HSE06@PBE run on H2P2ZrO6 (#164), free-standing 2D crystal, thickness 1 layer finished: E_vac − E_CBM = 1.5 eV
r²SCAN run on Cd5Hg2SeTe6 (#44), bismuth-for-tellurium substitution (site 1 of 3), 1 of 12 replaced finished: substitutional energy = 1.9 eV
HSE run on SnGeTiSiO8 (#44) finished: calculated largest gap near EF = 3.682 eV, calculated electronic gap between occupied and empty levels = 3.682 eV
GGA-PBEsol run on Sr2CuO3 (Immm), (001) surface, 12.5 Å film finished: workfunction = 2.1 eV